SCAN gives HfZrVN₃ (space group P3m1, #156) (remark: not the ground state; doubtful: it includes the strain energy of another functional's geometry) a ΔEf of -1.67 eV/atom.
r2SCAN meta-GGA predicts that RbInO₂ (space group R3̄m, #166) has a ΔEf of -1.74 eV/atom.
MACE-MPA-0 (machine-learned potential) gives Nb₂Mo (space group Cmcm, #63) a ΔEf of -0.09 eV/atom.
rMS-RPBEl predicts that BaWS₄ (space group I4₁/a, #88) has a ΔEf of -0.96 eV/atom.